{"formula": "Ir4Ag2Ni", "sg": "Cm", "xc": "MACE-MPA-0 (machine-learned potential)", "volume [Å³/atom]": 15}